DFT results

1. C2H6Br2SSe in P21/c: GW (G₀W₀@r²SCAN) calculated band gap 4.22 eV
2. PbTlGeO3F in P-6m2, 5 GPa: DFT-PBEsol volume 17.9 Å³ per atom
3. Sc2YSiC in P4/mmm: r²SCAN-L formation energy -0.67 eV per atom
4. Ga2AuBa in Cmcm: DFT-r2SCAN density of states within about 0.2 eV of the Fermi level 0.388 states/eV per atom, shear modulus (Hill average) 21.59 GPa, Young's modulus (Hill average) 56.97 GPa, Poisson's ratio (Hill average) 0.319, longitudinal speed of sound in a polycrystal 3.202 km/s, transverse speed of sound in a polycrystal 1.650 km/s
5. Ni3Ti2 in Cmcm: MEAM (force field) (remark: doubtful: it relaxed to a cell whose proportions differ from the given one's by over 8%) bulk modulus 136 GPa
6. Ag2SnSbSe4 in P2/m, -3.6% biaxial strain in the (001) plane: DFT-r2SCAN density of states within about 0.2 eV of the Fermi level 0.191 states/eV per atom, energy relative to the unstrained cell 17.41 meV/atom, mean in-plane stress, positive in tension -3.431 GPa
7. Pb5InAg in P4/mmm: HISS+SOC calculated band gap 0.00 eV
8. Ba2GaO3Br in P4/nmm, at 9 GPa: DFT-HSE06 calculated band gap 3.83 eV